Task: estimate the r2SCAN result for cubic Cs₃LuBr₆ in No. 225 (P = 0.5 GPa).
Answer: calculated E_gap 4.83 eV

Q: What does PBEsol give for tetragonal LuNi₂Si₂ in No. 139?
A: The density of states N(E) averaged over approximately E_F ± 0.2 eV is 0.589 states/eV per atom, the direction-averaged Drude plasma frequency is 5.183 eV, the Drude plasma frequency for light polarized in the basal plane is 4.615 eV, the Drude plasma energy ħω_p along the c axis is 6.165 eV, the ⟨ρλ⟩ (orientational average) is 9.322 10⁻¹⁶ Ω m² and the in-plane ρ_0 × λ (⊥ c) is 11.40 10⁻¹⁶ Ω m².